Computed values

- (100) NaLiTe surface in P4/nmm, 6.7 Å thick layer: r2SCAN+rVV10 surface energy σ 0.53 J m-2